Simulation summary

hydrogenated amorphous silicon carbonitride (SiCN:H) with 39% H (modelled as Si36N22C28H54), reaction Si-N + HF → Si-F + H-N of one molecule with one Si-N bond, at one 1.72 Å bond picked as typical, with the attacked Si bonded to 3 N and 1 C, and the leaving N to 1 H and 2 Si at angles of 118° and 128° to the bond by PBE0-D3(BJ) on r2SCAN+rVV10 geometries (remark: the same calculation in r2SCAN+rVV10 missed its lab check on reaction energies; the glass is a bond-switching model) → reaction energy (from the free gas and the empty glass, negative if favourable) -0.21 eV
alpha-quartz SiO₂, complex of a H interstitial defect and a N atom occupying an O lattice site (Hᵢ–N(O)), charge -1, spin 1/2, about C1 symmetry, nucleus: N with 1 H at 1.08 Å and 2 Si at 1.67 Å, part of the defect, 1.08 Å from the atom with the most spin by DD-PBE0 on HSE06 geometries (remark: this charge is never the stable one) → isotropic ¹⁴N hyperfine coupling a 61.5 MHz, axial ¹⁴N hyperfine coupling b (A∥ = a + 2b) 4.01 MHz, quadrupole coupling eQVzz/h of ¹⁴N -2.78 MHz, net spin on the atom (in its Voronoi cell) 0.088 electrons
gaseous TiEtCl, name: chloro(ethyl)titanium by r2SCAN-D4//ωB97X-D3(BJ) (remark: not checked against measurements; not a one-electron transition, so may not be a spectrum's first strong band) → vertical ionization energy 7.06 eV
first transition state in the wet etching of SnO₂ by F⁻(aq), modeled as Sn-O bond breaking in the Sn(OH)₃-OSn(OH)₃ cluster, 4 further explicit waters, etchant at 1 mol/L, a path on which the metal first binds the new group; at this point: Sn-F forms and 2 H transfers by B3LYP-D4/C-PCM → Sn-O distance (bond to the leaving group) 2.179 Å, magnitude of the imaginary frequency 59 cm-1, Sn-F distance (forming bond) 2.800 Å, angle between the forming bond and the bond to the leaving group 85 degrees
gas-phase dissociation Ta(NtBu)(NMe2) → Ta(NMe2) + NtBu by B2GP-PLYP-D3(BJ)//ωB97X-D3(BJ) (remark: not checked against measurements; spin-contaminated) → bond dissociation energy at 0 K 6.28 eV
gaseous InCpCl2, name: dichloro(cyclopentadienyl)indium by r2SCAN-D4//ωB97X-D3(BJ) (remark: not checked against measurements) → vertical ionization energy 8.94 eV, adiabatic ionization energy (the cation is rearranged) 8.31 eV, vertical electron affinity 0.55 eV, adiabatic electron affinity (the anion is rearranged) 2.07 eV, anion vertical detachment energy (the anion is rearranged) 3.27 eV
V_O in low-density a-InGaZnO₄ (5.24 g/cm³), 168-atom cell, configuration 3, Fermi energy at the conduction band edge, ½O₂ reference by r²SCAN (remark: a learned potential made the glass; not checked against measurements) → formation energy at the most stable site (charge 0) 2.56 eV
MoSi2-type Ti2Zn [I4/mmm], r2SCAN structure by r²SCAN → ballistic conductance per area (across the (001) plane) 0.581 ×10¹⁵ S/m², ballistic conductance per area (across the (100) plane) 0.725 ×10¹⁵ S/m², ballistic conductance per area (across the (110) plane) 0.717 ×10¹⁵ S/m², ballistic conductance per area (across the (101) plane) 0.716 ×10¹⁵ S/m², ballistic conductance per area (across the (111) plane) 0.716 ×10¹⁵ S/m²